CsRbCa2P2 (P4mm) was studied in r2SCAN, where its directional harmonic mean hole mass ⟨1/mh*⟩⁻¹ equals 0.951 m_e.

Cd₂SnCs₂Te₄ (C2/m) (at the lattice parameters of Rb₂SnCd₂Te₄) was studied in PBEsol, where its εs equals 20.0.

Within MACE-MPA-0 (machine-learned potential), PtRhIrNb (Pmmm) is found to have a G_Hill of 156.0 GPa, a modulus of elasticity (Hill average) of 400.5 GPa, a Poisson's ratio νH in the Hill approximation of 0.284, a polycrystalline longitudinal sound velocity of 5.713 km s⁻¹, a vt (polycrystal) of 3.139 km s⁻¹ and an elastic Debye temperature θD of 419.7 K.

ordered Sc₀.₅In₀.₂₅Ga₀.₂₅N (Pm) was studied in SevenNet-l3i5 (machine-learned potential) (remark: without LO-TO splitting), where its ω_max(Γ) equals 600 cm-1.

Within r2SCAN+D3(BJ)+SOC, Ga₂Cu₂ZrSc (P6̄m2) is found to have a ΔEf of -0.54 eV/atom.

Within PBEsol, ScPt2Ga (I-4m2) is found to have a density of states within about 0.2 eV of the Fermi energy of 0.339 states/eV per atom, an average Fermi velocity of 6.235 10⁵ m/s, a G_Hill of 41.77 GPa, a modulus of elasticity (Hill average) of 116.1 GPa, an elastic constant C11 of 223.4 GPa and an elastic constant C12 of 175.9 GPa.

Pd₆Ti₂ZrMg₃ (Immm) was studied in r2SCAN, where its cell length a equals 4.495 angstrom, its cell parameter along the b axis equals 6.409 angstrom, its cell parameter along the c axis equals 13.49 angstrom, its ρ equals 7.678 g cm⁻³ and its ⟨dNN⟩ equals 2.719 angstrom.

Within PET-OMAD-S (machine-learned potential), Nb₄Ta₃ (I4/mmm) (-0.8% equibiaxial strain in (001)) is found to have an energy relative to the unstrained structure of 0.817 meV atom⁻¹ and an average in-plane stress (σxx + σyy)/2 (tensile > 0) of -1.005 GPa.

Al₃Ti₆C₂N (Cm) (-1.2% equibiaxial strain in (010)) was studied in r2SCAN, where its density of states within about 0.4 eV of the Fermi energy equals 0.417 states/eV per atom, its energy relative to the unstrained structure equals 4.207 meV atom⁻¹ and its average in-plane stress (σxx + σyy)/2 (tensile > 0) equals -4.340 GPa.

Within OFR2, AgPdMg₂ (P4/mmm) is found to have a ΔEf of -0.44 eV/atom.

Within AM05, ordered Ta₀.₅Nb₀.₅ (P2₁/m) is found to have a density of states within about 0.2 eV of the Fermi energy of 1.362 states/eV per atom and an average Fermi velocity of 4.260 10⁵ m/s.

PtMgO₃ (Cmcm) was studied in B3LYP, where its calculated Eg (direct) equals 3.853 eV.

Within PBEsol, ordered ZnS₀.₄Te₀.₆ (I4̄m2) (remark: doubtful) is found to have an εs of 11.1.

Mg2Cd2HgTe5 (R3m) (at 4.5 GPa) was studied in PET-MAD-S 1.6 (machine-learned potential), where its volume per atom equals 31.4 Å^3/atom.

Within r2SCAN, ZnCd₃Mg₂Te₆ (C222) is found to have a cell length a of 6.458 angstrom, a cell parameter along the b axis of 19.38 angstrom, a cell parameter along the c axis of 6.437 angstrom, a ρ of 5.016 g cm⁻³ and a ⟨dNN⟩ of 2.752 angstrom.

Within HSE06, Sc₄Sb₂AsTe (Cmmm) (at the lattice parameters of Sc₄Bi₂AsTe) is found to have a calculated Eg of 0.00 eV.